Calculated properties

Within DFT (r2SCAN), C49 TiSi2 [Cmcm] (at 600 K) is found to have a median group velocity of heat-carrying phonons along the direction of lowest thermal conductivity of 3.2 km/s and a median lifetime of the phonons responsible for heat conduction along the hardest heat-flow direction of 4.2 ps.
Within DFT (r2SCAN), NaTmS2 [R-3m] (at 300 K) is found to have a median group velocity of heat-carrying phonons along the direction of lowest thermal conductivity of 1.9 km/s and a median lifetime of the phonons responsible for heat conduction along the hardest heat-flow direction of 31 ps.
Within DFT (r2SCAN), Ba2IrO5 [Pnma] (at 300 K) is found to have a median group velocity of heat-carrying phonons along the direction of lowest thermal conductivity of 1.6 km/s and a median lifetime of the phonons responsible for heat conduction along the hardest heat-flow direction of 7.6 ps.
Mn2Se3S [Pm] (at 300 K) was studied in r²SCAN+rVV10, where its median heat-carrier speed in the most thermally conductive direction equals 2.1 km/s and its median relaxation time τ of the heat carriers in the direction of maximum thermal conductivity equals 18 ps.
Within DFT (r2SCAN), CaSbAsO₆ [P-31c] (calculated at 300 K) is found to have a median group velocity of heat-carrying phonons along the direction of lowest thermal conductivity of 1.9 km/s and a median lifetime of the phonons responsible for heat conduction along the hardest heat-flow direction of 15 ps.
Within r²SCAN+rVV10, SeO2 [P42/mbc] (at 300 K) is found to have a median heat-carrier speed in the most thermally conductive direction of 2.5 km/s and a median relaxation time τ of the heat carriers in the direction of maximum thermal conductivity of 2.1 ps.
AgGeF₆ [P-1] (calculated at 300 K) was studied in DFT (r2SCAN), where its median group velocity of heat-carrying phonons along the direction of lowest thermal conductivity equals 1.9 km/s and its median lifetime of the phonons responsible for heat conduction along the hardest heat-flow direction equals 5.7 ps.
Within DFT (r2SCAN), the barium copper oxide Ba₂Cu₃O₅ [Cmmm] (calculated at 600 K) is found to have a median group velocity of heat-carrying phonons along the direction of lowest thermal conductivity of 1.7 km/s and a median lifetime of the phonons responsible for heat conduction along the hardest heat-flow direction of 3.1 ps.
AlGeTe [R-3m] (calculated at 600 K) was studied in r²SCAN+rVV10, where its median group velocity of heat-carrying phonons along the direction of lowest thermal conductivity equals 0.87 km/s and its median lifetime of the phonons responsible for heat conduction along the hardest heat-flow direction equals 41 ps.
Within DFT (r2SCAN), LiSr₂NH₂ [Pnma] (calculated at 300 K) is found to have a median heat-carrier speed in the most thermally conductive direction of 2.2 km/s and a median relaxation time τ of the heat carriers in the direction of maximum thermal conductivity of 9.3 ps.
Within DFT (r2SCAN), the barium lanthanum oxide BaLa₂O₄ [Pnma] (calculated at 300 K) is found to have a median group velocity of heat-carrying phonons along the direction of lowest thermal conductivity of 1.8 km/s and a median lifetime of the phonons responsible for heat conduction along the hardest heat-flow direction of 14 ps.
the bismuth platinum oxide BiPt₃O₈ [P6₃mc] (calculated at 300 K) was studied in DFT (r2SCAN), where its median group velocity of heat-carrying phonons along the direction of lowest thermal conductivity equals 1.1 km/s and its median lifetime of the phonons responsible for heat conduction along the hardest heat-flow direction equals 61 ps.